HSE06 gives Sc4GaC2Bi in P-6m2 a density of states within about 0.2 eV of the Fermi level of 0.226 states/eV per atom, a shear modulus (Hill average) of 64.88 GPa, a Young's modulus (Hill average) of 159.5 GPa, an elastic constant C11 of 205.6 GPa, an elastic constant C12 of 67.26 GPa and an elastic constant C13 of 37.41 GPa.